First-principles data

Calculations on Na2 S4 Ti1 Zn1 (I-4, no. 82) (window: 150 450) with HSE06 yield a Raman scattering efficiency of the strongest peak in the 150–450 cm⁻¹ range (HSE06) of 218.2 10⁻⁹ per cm and steradian, a HSE06 differential Raman cross section per unit volume summed over all non-LO lines between 150 and 450 cm⁻¹ of 672.1 10⁻⁹ per cm and steradian, a HSE06 peak area of the strongest Raman mode in the 150–450 cm⁻¹ region, normalized to the area of the entire spectrum of 28 % and a frequency of the highest optical mode at Γ calculated with the HSE06 hybrid functional, neglecting LO–TO splitting of 420 cm^-1.